DFT results

We ran HSE06+D3 on triclinic C14H12O8S4 [P-1, triclinic] (-2% isotropic strain within the (001) plane) and found that its theoretical minimum vertical band gap is 1.625 eV.
In the lab, unstrained ZnSe (cubic, F-43m) shows a band gap of 2.67 eV (300 K). We ran DD-r2SCANH on ZnSe (zinc selenide) (+2.4% [110]/[001] shear strain) and found that its theoretical minimum vertical band gap is 2.523 eV.
When monoclinic Mg2Cd4Se2S3Te [Cm, monoclinic] (+5.4% [100]/[010] shear strain) is calculated with r²SCAN, the theoretical minimum vertical band gap is 1.312 eV.
We ran TPSS on orthorhombic HfO3 [Cmcm, orthorhombic] and found that its theoretical minimum vertical band gap is 3.576 eV.
We ran PBEsol on tetragonal MgZn2HgSe4 [I-4, tetragonal] and found that its theoretical minimum vertical band gap is 0.882 eV.
When Ba4HgPb2 [R-3m] is calculated with M06-HF, the theoretical minimum vertical band gap is 4.637 eV.
We ran mBJ on orthorhombic CaPb2Te3 [Immm, orthorhombic] (uniaxial [010] strain of +0.5%) and found that its theoretical minimum vertical band gap is 1.808 eV.
When KMg4As3 [R-3m] is calculated with HSE06, the theoretical minimum vertical band gap is 1.543 eV and the orientationally averaged effective hole mass (harmonic average) is 0.337 mₑ.